HSE06 on r2SCAN+rVV10 geometries gives zinc-blende Al0.75Sc0.25N doped with 6.25% Ca on the cation sublattice and compensated by 2.08% vacancies on the N sublattice (0 GPa, Al33Sc12Ca3N47 quasirandom supercell, single configuration) (remark: not checked against measurements) an energy relative to the wurtzite phase of 137.1 meV per formula unit.